DFT results

## film of monoclinic HfTe₃(001) on cubic Sc₂O₃(110)
r2SCAN+rVV10 with HSE06 band edges results
remark: this method failed a lab check: a barrier's change between two metals on one substrate
Schottky barrier Φn: 4.30 eV
Schottky barrier Φp: 1.39 eV

## film of cubic Cr₃Si(100) on tetragonal AlInAs₂(100) [zincblende (110)]
r2SCAN+rVV10 with HSE06 band edges results
remark: this method failed a lab check: a barrier's change between two metals on one substrate
Schottky barrier Φn: 0.660 eV
Schottky barrier Φp: 0.738 eV

## Im-3m W(110) on P-4m2 AlGaAs2(100) [zincblende (110)], fit 2
r2SCAN+rVV10 with HSE06 band edges results
remark: this method failed a lab check: a barrier's change between two metals on one substrate
Schottky barrier Φn: 0.583 eV
Schottky barrier Φp: 1.17 eV

## film of orthorhombic NiSi(011) on orthorhombic CaNb₂O₄(011)
r2SCAN+rVV10 with HSE06 band edges results
remark: this method failed a lab check: a barrier's change between two metals on one substrate
Schottky barrier Φn: 1.56 eV
Schottky barrier Φp: 0.530 eV